Computed values

HSE06 predicts that chromium substituting for germanium in GeCu<sub>2</sub>O<sub>4</sub> in C2/c, #15 (1 in 4) has a theoretical gap between filled and empty levels of 2.680 eV, a net spin moment of the cell of 2 μB and a largest spin moment on one atom of 1.648 μB.

BEEF-vdW predicts that RbGaBiH in P3m1, #156 has a theoretical gap between filled and empty levels of 0.000 eV.

MS-B86bl gives lead substituting for bismuth in La<sub>5</sub>Rh<sub>2</sub>Bi in Fmmm, #69 (1 in 4) a theoretical gap between filled and empty levels of 0.000 eV.

HSE06 predicts that Hf<sub>2</sub>TiPd<sub>4</sub>As<sub>4</sub> in Pm, #6 has a theoretical gap between filled and empty levels of 0.000 eV.

r2SCAN gives mercury substituting for indium in InGaAlN<sub>3</sub> in Cc, #9 (1 in 6) (remark: doubtful) a theoretical gap between filled and empty levels of 0.168 eV.

optB88-vdW gives an ultrathin sheet of Ta<sub>2</sub>S a theoretical gap between filled and empty levels of 0.000 eV.

HSE06 predicts that indium substituting for palladium in PdSe<sub>2</sub> (palladium diselenide) in Pbca, #61 (1 in 8) has a theoretical gap between filled and empty levels of 0.000 eV.

r2SCAN gives CsGaBiH in P3m1, #156 a theoretical gap between filled and empty levels of 0.065 eV.